formula  symmetry  case  functional  remark  result
bare (0001)-oriented slab of hexagonal La2O3  -  surface O atom (bonded to 4 La; 0.9 Å below the adsorbate-free surface's top heavy atom) beside reacted SiCl4 (split into Cl3Si (on La and O) and Cl (on La)), surface concentration Γ = 0.83 nm⁻²  PBEsol ΔSCF on r2SCAN+rVV10 geometries  its lab check passed, but had no case like this; the substrate's O line converged slowly; other products may be lower; a little less sure, as it converged slowly  binding energy offset of the oxygen 1s photoemission peak from the substrate's own peak -0.21 eV
AlN  -  B(Al)–Ge(Al), charge state +1  DFT (r2SCAN)  -  Bader charge on a single Al atom at 3.8 Å from the defect centre 2.41 e; mean Bader charge on 2 Al atoms at 4.0 Å from the defect centre 2.41 e; mean Bader charge on 2 Al atoms at 4.3 Å from the defect centre 2.41 e
Nb4N3  I4/mmm, No. 139  nickel impurity atoms dissolved, element-rich limits at μi = μi(pure element) or where a vacancy formation energy reaches zero, other compounds neglected  PBEsol on r2SCAN geometries  not checked against measurements; this route is in doubt  activation energy for interstitial diffusion at equilibrium under Nb-rich conditions, referenced to the most stable site 3.70 eV; activation energy for interstitial diffusion at equilibrium under N-rich conditions, referenced to the most stable site 5.02 eV
bare C54-phase TiSi2(001)  -  surface Ti atom (bonded to 6 Si, and to C of the adsorbate; 0.1 Å above the adsorbate-free surface's top heavy atom) beside reacted Mo(CO)6 (split into C6MoO5 (on Si and Ti) and O (on Si and Ti)), surface concentration Γ = 0.64 nm⁻²  PBEsol ΔSCF on r2SCAN+rVV10 geometries  its lab check passed, but had no case like this; the thin slab distorts; the surface is metastable, as it has a lower form; its calibration, in a metal, may not carry over; other products may be lower  Ti 2p3/2 core-level binding energy relative to EF (calibrated against one experimental peak) 454.02 eV